Q: What does r2SCAN give for MgCdS₂ (I4̄2d)?
A: The Mg-projected mean phonon frequency is 260 cm⁻¹, the Cd-projected mean phonon frequency is 99 cm⁻¹ and the S-projected mean phonon frequency is 244 cm⁻¹.

Task: estimate the r2SCAN result for Mn₂CoAl (F4̄3m).
Answer: Mn-projected mean phonon frequency 219 cm⁻¹, Co-projected mean phonon frequency 209 cm⁻¹ and Al-projected mean phonon frequency 304 cm⁻¹

Q: What does r2SCAN give for MgZnZrO4 (Imma)?
A: The Mg-projected mean phonon frequency is 327 cm⁻¹, the Zn-projected mean phonon frequency is 170 cm⁻¹, the Zr-projected mean phonon frequency is 225 cm⁻¹ and the O-projected mean phonon frequency is 438 cm⁻¹.

Q: What does r2SCAN+rVV10 give for Cu₂CdGeTeSe₃ (Cm)?
A: The Cu-projected mean phonon frequency is 121 cm⁻¹, the Cd-projected mean phonon frequency is 96 cm⁻¹, the Ge-projected mean phonon frequency is 187 cm⁻¹, the Te-projected mean phonon frequency is 120 cm⁻¹ and the Se-projected mean phonon frequency is 155 cm⁻¹.